Calculated properties

Formula	Method	Remark	Result
reaction AlH(CH₃)₂* + TaCl₅* → AlH(CH₃)₂Cl* + TaCl₄* on the Al-terminated Al₃Ta(110) surface	rev-vdW-DF2	-	breaking Ta-Cl bond distance at the TS 3.28 Å; forming Al-Cl bond distance at the TS 2.67 Å; abs(ν_imag) at the TS, rigid slab 71 cm⁻¹; q_Bader(ads) at the TS -2.81 e; ZPE(TS) − ZPE(reactant state) 0.00 eV
the reaction TaCl4* → TaCl3* + Cl* on Si-terminated TaSi2(10-12)	rev-vdW-DF2	-	breaking Ta-Cl bond distance at the TS 3.14 Å; abs(ν_imag) at the TS, rigid slab 23 cm⁻¹; q_Bader(ads) at the TS -1.26 e; ZPE(TS) − ZPE(reactant state) 0.00 eV
decomposition of adsorbed Ta(NH)Cl₂ to adsorbed Ta(NH)Cl and adsorbed Cl on the nitrogen-terminated (10-11) face of ε-TaN	rev-vdW-DF2	the barrier may be far too high, as the path may not begin at the reactant's lowest pose	breaking Ta-Cl bond distance at the TS 3.11 Å; abs(ν_imag) at the TS, rigid slab 83 cm⁻¹; q_Bader(ads) at the TS -0.33 e; ZPE(TS) − ZPE(reactant state) -0.01 eV